Simulation summary

Formula  Symmetry  System  Functional  Remark  Highest saddle-point energy for solute jumps, relative to the most stable solute–vacancy pair [eV]
cubic gold  Fm-3m  Os diffusion via vacancies, occupying the Au lattice site, associated with a missing Au atom  RPBE on r2SCAN geometries  not checked against measurements  1.44